{"formula": "TiMoGeC3", "sg": "#156", "xc": "HSE06", "density of states N(E) averaged over approximately EF ± 0.4 eV [states/eV per atom]": 0.109}
{"formula": "La2Pt2SbAs", "sg": "#12", "xc": "HSE06", "density of states N(E) averaged over approximately EF ± 0.4 eV [states/eV per atom]": 0.282}
{"formula": "nickel(II) sulfide", "sg": "#225", "xc": "PBEsol+SOC", "density of states N(E) averaged over approximately EF ± 0.4 eV [states/eV per atom]": 0.695}
{"formula": "cobalt distannide", "sg": "#140", "xc": "HSE06", "density of states N(E) averaged over approximately EF ± 0.4 eV [states/eV per atom]": 0.333}
{"formula": "Ga2Al3O8", "sg": "C2/m", "case": "+1% biaxial strain in the (010) plane", "xc": "TASK", "density of states N(E) averaged over approximately EF ± 0.4 eV [states/eV per atom]": 0.399}
{"formula": "Zr5VC6", "sg": "#164", "case": "in the Ta5VC6 lattice", "xc": "HSE06", "density of states N(E) averaged over approximately EF ± 0.4 eV [states/eV per atom]": 0.184}
{"formula": "YMn2Al2C", "sg": "#123", "xc": "r²SCAN", "density of states N(E) averaged over approximately EF ± 0.4 eV [states/eV per atom]": 0.419, "spin polarization P close to the Fermi level [%]": -13.25, "maximum atom-resolved spin moment [Bohr magnetons]": 1.529}
{"formula": "TaNb3Ga4", "sg": "#8", "xc": "PBEsol", "density of states N(E) averaged over approximately EF ± 0.4 eV [states/eV per atom]": 0.302, "Voigt–Reuss–Hill shear modulus [GPa]": 80.67, "Young's modulus (Voigt–Reuss–Hill average) [GPa]": 209.7, "ω_max(Γ) of the simulation cell [1/cm]": 306.7, "ΔH_mix relative to NbGa (Cmcm) and TaGa (Cmcm) [meV atom⁻¹]": -1.605, "Poisson's ratio (Hill)": 0.300}
{"formula": "Pd3Al", "sg": "#71", "xc": "r²SCAN", "density of states N(E) averaged over approximately EF ± 0.4 eV [states/eV per atom]": 0.509, "ω_max(Γ) of the simulation cell [1/cm]": 233.3}
{"formula": "AuAsS", "sg": "#62", "xc": "r²SCAN+D4", "density of states N(E) averaged over approximately EF ± 0.4 eV [states/eV per atom]": 0.102}
{"formula": "Ta2WB6", "sg": "#166", "xc": "AM05", "density of states N(E) averaged over approximately EF ± 0.4 eV [states/eV per atom]": 0.372, "ω_max(Γ) of the simulation cell [1/cm]": 853.1}
{"formula": "NiWS4", "sg": "P2/c", "xc": "r²SCAN", "density of states N(E) averaged over approximately EF ± 0.4 eV [states/eV per atom]": 0.556}
{"formula": "Fe3CoS4", "sg": "#121", "xc": "PBEsol+SOC", "density of states N(E) averaged over approximately EF ± 0.4 eV [states/eV per atom]": 0.427}
{"formula": "NbWRu6Si4", "sg": "#139", "case": "+1% axial strain in the [001] direction", "xc": "PBEsol", "density of states N(E) averaged over approximately EF ± 0.4 eV [states/eV per atom]": 0.524, "energy difference ΔE with respect to the unstrained lattice [meV atom⁻¹]": 1.397, "uniaxial normal stress (compression negative) [GPa]": 2.955}
{"formula": "La3Bi6SbAs2", "sg": "#12", "case": "(010)-plane biaxial strain: +0.5%", "xc": "optB88-vdW", "density of states N(E) averaged over approximately EF ± 0.4 eV [states/eV per atom]": 0.595}
{"formula": "LaPdMnGe2", "sg": "#22", "xc": "HSE06", "density of states N(E) averaged over approximately EF ± 0.4 eV [states/eV per atom]": 0.253, "spin polarization P close to the Fermi level [%]": 7.36, "maximum atom-resolved spin moment [Bohr magnetons]": 4.292}
{"formula": "Nb3MoS8", "sg": "#160", "case": "(0001)-plane biaxial strain: +3%, cell clamped out of plane", "xc": "r²SCAN+D3(BJ)", "density of states N(E) averaged over approximately EF ± 0.4 eV [states/eV per atom]": 0.656, "energy difference ΔE with respect to the unstrained lattice [meV atom⁻¹]": 26.76, "average in-plane stress (σxx + σyy)/2 (tensile > 0) [GPa]": 7.022}
{"formula": "TaNb3B4", "sg": "Cm", "xc": "N12", "density of states N(E) averaged over approximately EF ± 0.4 eV [states/eV per atom]": 0.248}
{"formula": "IrSn", "sg": "Pnma", "case": "on the lattice of IrGe", "xc": "r²SCAN", "density of states N(E) averaged over approximately EF ± 0.4 eV [states/eV per atom]": 0.463, "ω_max(Γ) of the simulation cell [1/cm]": 279.5}
{"formula": "BaSrMg2Zn4Ge4", "sg": "#12", "xc": "LDA", "density of states N(E) averaged over approximately EF ± 0.4 eV [states/eV per atom]": 0.200}
{"formula": "TaAg2", "sg": "#63", "xc": "LDA", "density of states N(E) averaged over approximately EF ± 0.4 eV [states/eV per atom]": 0.664}
{"formula": "ZrTa3Si4Te4", "sg": "I4mm", "xc": "r²SCAN+D3(BJ)", "density of states N(E) averaged over approximately EF ± 0.4 eV [states/eV per atom]": 0.352}
{"formula": "L12 Fe3Ga", "lab value": "Fe3Ga (Fm-3m): ordered moment = 2.18 μB (for Fe, 298 K, site D)", "xc": "PBEsol", "density of states N(E) averaged over approximately EF ± 0.4 eV [states/eV per atom]": 0.686, "spin polarization P close to the Fermi level [%]": -12.67, "maximum atom-resolved spin moment [Bohr magnetons]": 2.339}
{"formula": "CoTiNi2N", "sg": "#123", "case": "in the CoPtNi2N lattice", "xc": "MS0", "density of states N(E) averaged over approximately EF ± 0.4 eV [states/eV per atom]": 0.608, "spin polarization P close to the Fermi level [%]": 31.65, "maximum atom-resolved spin moment [Bohr magnetons]": 1.359}